Simulation summary

Formula, Space group, Case, Method, Remark, Result
C12H16K2N12O16Zn, C2/m, -, r2SCAN and r2SCAN+rVV10, -, largest ω_LO among the polar modes 3490 cm-1
Ga2S2Se, Cc, -, DFT (r2SCAN), -, static dielectric constant ε_0 9.6
Al2S4Sn, Cccm, electrons in the conduction band, r2SCAN + spin-orbit coupling, -, Seebeck coefficient at 600 K and a carrier concentration of 1e+18 cm⁻³ -603 uV/K; Seebeck coefficient at 600 K and a carrier concentration of 1e+19 cm⁻³ -405 uV/K; Seebeck coefficient at 600 K and a carrier concentration of 1e+20 cm⁻³ -219 uV/K; Seebeck coefficient at 600 K and a carrier concentration of 1e+21 cm⁻³ -103 uV/K
O4PRbZn, P21, -, DFT (r2SCAN), -, high-frequency dielectric constant 2.53; phonon contribution to the static permittivity 4.71; RI 1.59; double refraction 0.019; sub-gap reflectivity R 0.052; high-frequency polarizability α_∞ 8.63 Å³ per formula unit
Ni2SbTe2, P63/mmc, -, PBEsol + spin-orbit coupling, -, phonon energy ħω below which 50% of the resistivity ρ(77 K) arises 11 meV
Ba2Ge5Si3O18, P-6, -, DFT (r2SCAN), -, k²_max (thickness-shear mode) 0.1 %; thin-film piezo coefficient e31f (max.) 0.08 C/m²; maximum energy harvesting figure of merit 0.09 GPa
CaGa4O7, C2/c, -, DFT (r2SCAN), -, root-mean-square displacement of Ca along one axis at 0 K 0.048 Å; root-mean-square displacement of Ga along one axis at 0 K 0.038 Å; root-mean-square displacement of O along one axis at 0 K 0.059 Å
GeSe4Zn2, I-4, -, DFT (r2SCAN), -, largest linear electro-optic coefficient 4.70 pm/V; max. electro-optic FOM (n³r) 90.2 pm/V; maximum electro-optic figure of merit n³r/ε (ε along the field) 8.85 pm/V
AgB4FO6, C2, electrons in the conduction band, HSE06 + spin-orbit coupling, -, Seebeck coefficient at 300 K and a carrier concentration of 1e+18 cm⁻³ -444 uV/K; Seebeck coefficient at 300 K and a carrier concentration of 1e+19 cm⁻³ -251 uV/K; Seebeck coefficient at 300 K and a carrier concentration of 1e+20 cm⁻³ -91 uV/K; Seebeck coefficient at 300 K and a carrier concentration of 1e+21 cm⁻³ -21 uV/K
Cu2LiP2Y, P-3m1, electrons in the conduction band, HSE06 + spin-orbit coupling, -, Seebeck coefficient at 600 K and a carrier concentration of 1e+18 cm⁻³ -21 uV/K; Seebeck coefficient at 600 K and a carrier concentration of 1e+19 cm⁻³ -21 uV/K; Seebeck coefficient at 600 K and a carrier concentration of 1e+20 cm⁻³ -27 uV/K; Seebeck coefficient at 600 K and a carrier concentration of 1e+21 cm⁻³ -34 uV/K
ordered Ga0.25Al0.75N, Pm, -, DFT (r2SCAN), without LO-TO splitting, highest phonon wavenumber at q = 0 (without LO–TO splitting) 749 cm-1
BaGa4O12Sb2, I4/m, -, DFT (r2SCAN), -, largest ω_LO among the polar modes 786 cm-1
NiRuSb2Ti2, I-42d, -, HSE06 + spin-orbit coupling, -, a-axis electrical conductivity per relaxation time σ/τ of the undoped material at 600 K 0.0052 ×10¹⁸ per Ω m s; a-axis electrical conductivity per relaxation time σ/τ of the undoped material at 900 K 0.12 ×10¹⁸ per Ω m s; ratio of c-axis electrical conductivity to relaxation time at 600 K without doping 0.0035 ×10¹⁸ per Ω m s; ratio of c-axis electrical conductivity to relaxation time at 900 K without doping 0.078 ×10¹⁸ per Ω m s
Ca2N2Ni, I4/mmm, -, DFT (r2SCAN), -, root-mean-square displacement of Ca along one axis at 0 K 0.047 Å; root-mean-square displacement of Ni along one axis at 0 K 0.043 Å; root-mean-square displacement of N along one axis at 0 K 0.059 Å
BF6InSr, P1, -, hybrid DFT (HSE06), -, high-frequency dielectric constant 2.32; RI 1.52; double refraction 0.046; sub-gap reflectivity R 0.043; high-frequency polarizability α_∞ 11.0 Å³ per formula unit
sinhalite (AlBMgO4), -, -, DFT (r2SCAN), -, root-mean-square displacement of Mg along one axis at 0 K 0.048 Å; root-mean-square displacement of Al along one axis at 0 K 0.042 Å; root-mean-square displacement of B along one axis at 0 K 0.049 Å; root-mean-square displacement of O along one axis at 0 K 0.048 Å
B2InO6Y, R-3, at 600 K, DFT (r2SCAN), -, upper cut-off frequency enclosing 50% of the integrated spectral thermal conductivity κ(ω) for 100 nm grains 96 cm-1; upper cut-off frequency enclosing 90% of the integrated spectral thermal conductivity κ(ω) for 100 nm grains 207 cm-1
trigonal H3Lu, -, -, DFT (r2SCAN), -, heat of formation -0.69 eV per atom
beta-N2SZr2, -, -, DFT (r2SCAN), without LO-TO splitting, highest phonon wavenumber at q = 0 (without LO–TO splitting) 646 cm-1
KLaO2, R-3m, at 300 K, DFT (r2SCAN), -, median speed of the phonons responsible for heat conduction along the easiest heat-flow direction 2.3 km/s; median lifetime of heat-carrying phonons along the direction of highest thermal conductivity 4.8 ps
ordered GaAs0.25P0.75, P-43m, electrons in the conduction band, PBEsol on HSE06 bands, -, carrier drift mobility (300 K) 490 cm2/V·s; μ_w (300 K) 89 cm2/V·s; diffusion coefficient D at 300 K 13 cm²/s; transport lifetime τ_tr at 300 K 100 fs; acoustic-mode share of the electrical resistance to the nearest 5 per cent 10; conductivity effective mass at 300 K 0.37 m_0
GaMnS7Sm3, P63, at 300 K, DFT (r2SCAN), -, frequency ω at which the normalized cumulative κ_L reaches 50% 35 cm-1; frequency ω at which the normalized cumulative κ_L reaches 90% 74 cm-1
CaMgSn, Pnma, -, DFT (r2SCAN), -, calcium phonon band centre 146 cm-1; magnesium phonon band centre 205 cm-1; tin phonon band centre 102 cm-1
CrVO4-type VPO4, Cmcm, at 300 K, r2SCAN+U, -, upper cut-off frequency enclosing 50% of the integrated spectral thermal conductivity κ(ω) for 100 nm grains 139 cm-1; upper cut-off frequency enclosing 90% of the integrated spectral thermal conductivity κ(ω) for 100 nm grains 297 cm-1